HSE06 hybrid DFT predicts that MoSnPb (space group Ima2) has a density of states within about 0.4 eV of the Fermi level of 0.318 states/eV per atom, a shear modulus (Hill average) of 85.67 GPa, a Young's modulus (Hill average) of 208.4 GPa, a highest zone-centre vibration of the computed cell of 215.2 cm⁻¹, an energy of mixing from MoSn2 and MoPb2 in the I4/mcm structure of 13.78 meV/atom and a Poisson's ratio (Hill average) of 0.216.